Computed values

- Pb2ZrTiO6 [P4mm]: SCAN (remark: doubtful: it includes the strain energy of another functional's geometry) E − E(Pmm2) -9.28 meV/atom